Compound & System & Functional & Remark & Hf 4f chemical shift with respect to HfF$_{4}$ vapour (solid's binding energy from the Fermi level, vapour's from the vacuum level) [eV] \\
\hline
amorphous HfO2 between Ti3AlC(001) electrodes & Hf atom (bonded to 6 O at 2.03 to 2.29 Å and 1 Al at 3.33 Å; 4.0 Å from the defect's centre; 2.8 Å into the amorphous HfO2 from the electrode's outer plane) at C on O's site (0.4 Å outside the electrode's outer plane) in a stack & LAK ΔSCF on r2SCAN geometries & atoms' shifts narrowly missed their lab check; one small model of the interface; includes a wider rearrangement of the stack; atoms move off their sites; the stack's own moments are left out; a final state screened by an electron from the metal, up to 1 eV under the poorly screened one; the oxide's binding energies are probably too high & -8.58 \\
W(001)/Hf$_{0.5}$Zr$_{0.5}$O$_{2}$/W(001) heterostructure with Hf$_{0.5}$Zr$_{0.5}$O$_{2}$ in the orthorhombic phase & Hf atom (bonded to 1 H at 2.04 Å and 6 O at 2.06 to 2.26 Å; bonded to the added H; 2.9 Å into the orthorhombic Hf0.5Zr0.5O2 from the electrode's outer plane that the polarization points towards) at interstitial H (1.4 Å outside the electrode's outer plane that the polarization points towards) in a stack & r2SCAN ΔSCF & atoms' shifts narrowly missed their lab check; one small model of the interface; a final state screened by an electron from the metal, up to 1 eV under the poorly screened one; the oxide's binding energies are probably too high & -8.81 \\